Calculated properties

monoclinic ZrO2 (P21/c), Bi on Zr's site, net spin 1 μB at charge 0 and 0 μB at charge -1 | HISS + one-dimensional multiphonon theory with HSE06 coupling (remark: one charge is never the lowest (negative U); the host also self-traps holes; other routes probably dominate; such values missed their lab check badly, and real capture can be far faster) | σ_p (direct multiphonon, 300 K, q = -1): 1e-20 cm²
Ga vacancy with added 3 H near the interface of Al2O3 on As-terminated In0.5Ga0.5As(001), 5.4 Å into the In0.5Ga0.5As from interface 1, the upper As-terminated (001) face of In0.5Ga0.5As against Al2O3 | r2SCAN (remark: one site in one model; the defect moves or rebonds away from this site; not checked against measurements) | reaction energy ΔE of passivation by atom exchange with H2 molecules, for a Fermi level in the middle of the In0.5Ga0.5As band gap (ΔE < 0 if exothermic): -0.99 eV
wurtzite AlN (P63mc), S on N's site next to Zr on Al's site, charge -1, spin 1/2, about C1 symmetry, nucleus: Al with 4 N at 1.83 to 1.91 Å, 3.12 Å from the atom with the most spin | PBEsol on HSE06 geometries (remark: the ground state is unsure; the isotropic part lacks core polarization) | ²⁷Al isotropic hyperfine coupling constant: 10.4 MHz | ²⁷Al dipolar hyperfine coupling b (A_∥ = a_iso + 2b): 0.96 MHz
the product complex of the gas-phase ligand exchange Ni(CH2CHCH2)2 + SiCl(CH3)3 → Ni(CH2CHCH2)Cl + Si(CH2CHCH2)(CH3)3, singlet | ωB97X-D3(BJ) | length of the Ni–C bond that is cleaved in the reaction: 2.10 Å | Mayer bond order of the reaction's scissile Ni–C bond: 0.93 | length of the Si–Cl bond that is cleaved in the reaction: 4.17 Å | Mayer bond order of the reaction's scissile Si–Cl bond: 0.00 | Ni–Cl separation for the bond created by the reaction: 2.18 Å | Mayer bond order of the Ni–Cl bond formed in the reaction: 0.80
bixbyite indium oxide (Ia-3, #206), Ge-Si pair (GeIn–SiIn), charge +2, C1 symmetry, local vibrational mode: the 3rd highest of 5 found about its light atoms | r2SCAN | KE(defect Si)/KE(mode): 0.46 | KE(O)/KE(mode) for O at 1.70 Å from defect Si (higher ratio of 2 such atoms): 0.26 | kinetic energy distribution (KED) fraction for the more weakly contributing of 2 O atoms located 1.70 Å from the defect Si: 0.13 | mode kinetic energy fraction on O at 1.69 Å from the defect's Si: 0.03 | kinetic energy fraction of the mode localized on an O atom near the defect: 0.02 | angle of the mode eigenvector to a ⟨110⟩ axis at the defect's silicon atom: 14 deg
monoclinic HfO2 (P21/c), Ti on Hf's site next to interstitial N, net spin 1 μB at charge +2 and 0 μB at charge +1 | HSE06 (remark: a lower electronic state was found; the host also self-traps holes; such barriers missed their lab check, and real ones can be far lower) | hole capture barrier from Marcus theory (initial charge state +1): 0.00 eV
aqueous conversion of [Co(C7H6N2)(OH)(H2O)3]⁺ (trigonal bipyramidal, quartet, ligand bound by 1 ring N, protonated at ring N) to [Co(C7H5N2)(H2O)5]⁺ (octahedral, quartet, ligand bound by 1 ring N), balanced by liquid water; ligand, in any protonation state: benzimidazole | LC-ωPBE-D3(BJ)/SMD//B3LYP-D4 with no outer waters (remark: not checked against measurements) | standard Gibbs energy change at 25 °C: 18.0 kJ/mol
zinc-blende gallium arsenide (F-43m, #216), S-H pair (S(As)–H(i)), net spin 0 μB at charge +2 and 1 μB at charge +1, in a metastable form at charge +2 | r2SCAN (remark: one charge is never the lowest (negative U); the pair isn't bound at some charges; the carrier changes its orbital on the way; from an extrapolated curve; such barriers missed their lab check, and real ones can be far lower) | classical thermal barrier for electron capture from the 1D configuration-coordinate model, starting charge state +2: 0.01 eV
β-Si3N4(0001) with 6.0 OH and 6.0 NH per nm², N atom (in C12H33HfN4; bonded to 2 C and Hf; one of 3 alike) of reacted Hf(NEtMe)4 (turned into C12H33HfN4 (with H from the slab, on O)), coverage 0.67 per nm² | HSE06 ΔSCF on r2SCAN+rVV10 geometries (remark: not checked against measurements; the surface is metastable, as it has a lower form; other products may be lower) | ΔBE(N 1s) relative to N bonded to 2 C and 1 Hf in Hf(NEtMe)4(g): 0.36 eV
rhombohedral LaAlO3 (R-3c), Si on Al's site next to a vacancy of Al, in its lowest form at each charge | DD-r2SCAN (remark: rough, as the host's stress is far from linear; not checked against measurements) | relaxation volume for q = -2, E_F at the VBM: 3.6 Å³ | relaxation volume in charge state -2 with the Fermi level at the conduction band minimum: 6.2 Å³ | biaxial strain coefficient of the formation energy ((001) plane, tensile strain positive) in charge state -2, Fermi energy at the valence-band maximum: -64 meV/% | minimum ∂E_form/∂ε over orientations, uniaxial tension along [100] with lateral relaxation, charge state -2, Fermi level at E_v: -22 meV/% | formation energy change per unit tensile strain under [100] uniaxial stress, highest value over orientations, q = -2, E_F at the valence band maximum: -2 meV/%
4H-silicon carbide (P6_3mc, #186), As-for-Si substitution complexed with a vanadium-for-Si substitution, in its lowest form at each charge | r2SCAN (remark: not checked against measurements) | lowest eigenvalue of the elastic dipole tensor in charge state 0 (positive for lattice expansion): 8.9 eV | middle principal value of the elastic dipole tensor P_ij at q = 0 (positive = expands the crystal): 12.3 eV | maximum eigenvalue of the elastic dipole tensor P_ij for q = 0 (positive = expansive): 12.5 eV
(2×1) Ge(100) with one hydrogen atom chemisorbed on each atom of the surface dimers, etch step (*Ge)2(*GeH)GeBr + H2O(g) → (*Ge)2GeBr(OH) + *GeH2 (H2O breaking the Ge-Ge dimer bond), 1.28 nm² cell | transition-state theory on HSE06-D3(BJ)//r2SCAN+rVV10 with a ωB97M-V cluster correction (remark: r2SCAN+rVV10 missed its lab check on barriers) | decadic logarithm of the barrier-crossing frequency per vacant site in s⁻¹ from the gas at 1 Torr and 25 °C: -17.8 | decadic logarithm of the barrier-crossing frequency per vacant site in s⁻¹ from the gas at 1 Torr and 250 °C: -9.1 | decadic logarithm of the barrier-crossing frequency per vacant site in s⁻¹ from the gas at 1 Torr and 600 °C: -4.4 | decadic logarithm of the barrier-crossing rate constant in s⁻¹ from the adsorbed state at 25 °C: -11.9 | decadic logarithm of the barrier-crossing rate constant in s⁻¹ from the adsorbed state at 250 °C: -1.9
polar orthorhombic (Pca21) Hf0.5Zr0.5O2 with Ca on 6.25% of the cation sites and compensating vacancies on 3.12% of the O sites, (001) film at 0% biaxial strain, one quasi-random Hf15Zr15Ca2O62 cell, uniform polarization reversal with the polar and spacer layers swapping roles | PBEsol (remark: not checked against measurements) | polarization reversal barrier: 55.9 meV per formula unit | end-point energy difference of the switching path (final minus initial) at fixed dopant arrangement: 43.8 meV per formula unit | half the switched polarization along c: 45.1 μC/cm2
Si-site vacancy at the Pd-terminated surface of the Fe2P-type Pd2Si(11-20) slab, ideal cut, lowest-energy termination | PBEsol + transition-state theory with r2SCAN vibrations (remark: the same calculation in r2SCAN missed its lab check on pure metals' adatoms; its lowest form is Pd vacancy plus Pd on Si's site; the vibrations may not be converged with the k-points; a lower path may exist; this ideal face wouldn't be stable in equilibrium; the crystal distorts easily, so it may depend on the cell; may be far off, as the crystal is nearly unstable) | log10 of the surface-defect hopping diffusivity in cm²/s at 300 °C, parallel to [001]: -7.6 | log10 of the mass-transfer surface diffusivity δ_s·D_s in cm^3/s along [001] at 100 °C, stoichiometric composition: -38.0 | log10 of the mass-transfer surface diffusivity δ_s·D_s in cm^3/s along [001] at 300 °C, stoichiometric composition: -29.4 | log10 of the mass-transfer surface diffusivity δ_s·D_s in cm^3/s along [001] at 400 °C, stoichiometric composition: -26.9
1 ML H(fcc)/Ru(0001), Hf atom (in C8H21HfO4; bonded to 4 O, and to 3 Ru of the surface) of reacted Hf(OEt)4 (turned into C8H21HfO4 (with H from the slab, on Ru)), coverage 0.63 per nm² | r2SCAN+rVV10 (remark: other products may be lower) | smallest bond length d(Hf–O): 1.91 Å | longest Hf-O bond distance: 2.33 Å | closest Hf–Ru contact distance to the surface: 2.96 Å | maximum Hf–Ru bond distance to the substrate: 3.46 Å | Δz above the uppermost heavy atom of the adsorbate-free surface: 2.7 Å
cubic gallium aluminum arsenide (Ga7AlAs8) (F-43m, #216), Pb-for-Ga substitution (PbGa), an ordered alloy, on the 4a site with 4 As neighbours at a mean 2.46 Å | DD-RSH-CAM (remark: a charge may not be stable; this method missed its lab check on levels) | zero-phonon line energy E_ZPL for capture of a hole by the defect with charge 0: 1.48 eV | reorganisation energy λ for hole capture by a centre of charge 0: 0.14 eV | ⟨ħω⟩ (h⁺ capture, initial q = 0): 26 meV | S (Huang–Rhys, lower bound) for h⁺ capture at q = 0: 5.3 | classical barrier height E_b for nonradiative h⁺ capture at q = 0: 3.26 eV | emission peak energy for radiative hole capture in charge state 0: 1.34 eV